Computed values

| Formula | Case | Functional | Remark | Result |
|---|---|---|---|---|
| atomic N on the ferromagnetic Co(0001) surface | 2.1 N/nm², most stable site | RPBE on rescaled rev-vdW-DF2 geometries | the same calculation in rev-vdW-DF2 missed its lab check on pure metals | adsorption energy for NH3(g) + * → N* + 3/2 H2(g) (negative if exothermic) 0.74 eV |
| atomic hydrogen adsorbed on the Co–Si-terminated (100) surface of CoSi | 1.3 H/nm², most stable site | r²SCAN+rVV10 on rescaled rev-vdW-DF2 geometries | the same calculation in rev-vdW-DF2 missed its lab check on pure metals; the slab may have a lower magnetic state; the clean slab may be magnetic | chemisorption energy of hydrogen (reference: 0.5 H2 gas, exothermic negative) -0.31 eV |
| AlCl3 adsorbed on hydroxylated α-Al2O3(0001), with 5.1 terminal OH and 5.1 bridging OH per nm² | coverage 0.73 per nm², intact | HSE06-D3//r²SCAN+rVV10 | not checked against measurements; a bond of the surface opens | adsorption energy referenced to half a gas-phase Al2Cl6 molecule -2.07 eV |
| BH3 adsorbed on bare monoclinic ZrO2(-111) | coverage 0.75 per nm², intact | r²SCAN+rVV10 | not checked against measurements | adsorption energy referenced to half a gas-phase B2H6 molecule -1.32 eV |
| AlMe2Cl adsorbed on bare β-Ga2O3(010) | coverage 0.73 per nm², intact | rev-vdW-DF2//r²SCAN+rVV10 | not checked against measurements; the surface is metastable, as it has a lower form; at best metastable, as a reacted form is lower in r2SCAN+rVV10 | binding energy relative to ½ (Me2AlCl)2 in the gas phase (negative = more stable than the free molecule) -1.98 eV |
| clean (001) surface of GaAs in the c(4×4)β structure | reaction GaCH3(g) → GaCH3* (adsorption of a growth species), slab model with a 1.28 nm² lateral cell | rev-vdW-DF2//r²SCAN+rVV10 | not checked against measurements; includes a rearrangement of the surface | Ead (< 0 for a bound adsorbate) -1.63 eV |
| AlMe2Cl adsorbed on graphite(0001) | adsorbed as the whole molecule, 0.77 per square nanometre | RPBE-D3//r²SCAN+rVV10 | not checked against measurements | binding energy relative to ½ (Me2AlCl)2 in the gas phase (negative = more stable than the free molecule) 0.07 eV |
| Cl adsorbed on Ir(111) | 1.7 Cl/nm², most stable site | r²SCAN+rVV10 on rescaled rev-vdW-DF2 geometries | the same calculation in rev-vdW-DF2 missed its lab check on pure metals | adsorption energy (Cl taken from gaseous HCl minus ½ H2, negative if exothermic) -0.99 eV |
| AlCl3 adsorbate on chlorinated P2_1/c HfO2(-111), 2.3 terminal and 6.9 bridging Cl nm⁻² | adsorbed as the whole molecule, 0.76 per square nanometre | r²SCAN+rVV10 | not checked against measurements | adsorption energy referenced to half a gas-phase Al2Cl6 molecule -0.29 eV |
| clean Si(001)-2x1, Ge top layer | reaction Sb2(g) → Sb2* (adsorption of a growth species), slab model with a 2.36 nm² lateral cell | r²SCAN+rVV10 | not checked against measurements | Ead (< 0 for a bound adsorbate) -3.69 eV |
| C adsorbed on Ru(10-10) | 1.4 C/nm², most stable site | BEEF-vdW on rescaled rev-vdW-DF2 geometries | the same calculation in rev-vdW-DF2 missed its lab check on pure metals | C adsorption energy relative to gas-phase CH4 − 2 H2 (negative = exothermic) 1.58 eV |
| one Ne atom on free-standing graphene with a six-atom hole (one ring) | - | HSE06-D3(BJ) on r²SCAN+rVV10 geometries | r2SCAN+rVV10 missed its lab check on the few such cases measured | adsorption energy at the physisorption minimum (negative for binding) -0.042 eV |
| trimethylaluminum (TMA) adsorbed on clean NiO(100) | adsorbed as the whole molecule, 0.73 per square nanometre | rev-vdW-DF2//r²SCAN+rVV10 | not checked against measurements; no Hubbard U | Ead with ½ E(Al2Me6) as the gas-phase reference -1.56 eV |
| AlCl3 adsorbed on Si(100)-(2×1), with one Br on each dimer atom | coverage 0.85 per nm², intact | HSE06-D3//r²SCAN+rVV10 | not checked against measurements | adsorption energy referenced to half a gas-phase Al2Cl6 molecule 0.08 eV |
| AlMe2Cl adsorbed on Cu(100), with half a layer of Cl in fourfold hollows (c(2×2)) | adsorbed as the whole molecule, 0.99 per square nanometre | vdW-DF2 | not checked against measurements; may include a relaxation of the slab itself | binding energy relative to ½ (Me2AlCl)2 in the gas phase (negative = more stable than the free molecule) 0.02 eV |
| AlCl3 adsorbed on GaN(0001), with three F for every four top Ga atoms | coverage 0.95 per nm², intact | ωB97M-V//r²SCAN+rVV10 | not checked against measurements; partly dissociated, with a bond stretched by over 18%; the slab has an unscreened polarization field; at best metastable, as a reacted form is lower in r2SCAN+rVV10; a bond of the surface opens | adsorption energy referenced to half a gas-phase Al2Cl6 molecule -2.99 eV |
| AlMe3 adsorbed on 4H-SiC(0001), with one OH on each top Si atom | adsorbed as the whole molecule, 1.02 per square nanometre | rev-vdW-DF2//r²SCAN+rVV10 | not checked against measurements; an idealized termination | Ead with ½ E(Al2Me6) as the gas-phase reference -0.20 eV |
| O adsorbed on Ta(110) | 1.6 O/nm², most stable site | r²SCAN+rVV10 on rescaled rev-vdW-DF2 geometries | the same calculation in rev-vdW-DF2 missed its lab check on pure metals | formation energy of adsorbed O from H2O(g) with H2(g) as by-product (negative means exothermic) -2.98 eV |
| atomic C on the Rh(110) surface | 1.6 C atoms/nm², most stable site | rev-vdW-DF2 | this method missed its lab check on pure metals | C adsorption energy relative to gas-phase CH4 − 2 H2 (negative = exothermic) 1.12 eV |
| atomic P on the Si-terminated MnP-type RhSi(011) surface | axes b < a < c, 1.3 P atoms/nm², most stable site | BEEF-vdW on rescaled rev-vdW-DF2 geometries | the same calculation in rev-vdW-DF2 missed its lab check on pure metals | adsorption energy for PH3(g) + * → P* + 3/2 H2(g) (negative if exothermic) -0.84 eV |
| one H2O molecule on free-standing pristine hexagonal bilayer SiO2 | - | rev-vdW-DF2 on r²SCAN+rVV10 geometries | r2SCAN+rVV10 missed its lab check on the few such cases measured | adsorption energy at the physisorption minimum (negative for binding) -0.150 eV; energy at the in-pore minimum relative to the free gas -0.25 eV |